First-principles data

short-circuited metal-ferroelectric-metal capacitor of P4mm BaTiO₃(001) with LaO-terminated LaNiO₃(001) as the metal, 17 cation-containing layers, TiO₂ facing the electrodes, cubic LaNiO₃ perovskite strained into registry with the film, atomically abrupt, monodomain
functional: r²SCAN+rVV10
remark: not checked against measurements
minimum in-plane principal strain applied to the electrode to match the film (positive for tension): 4.5 %
maximum principal strain of the electrode matched to the film (tensile positive): 4.5 %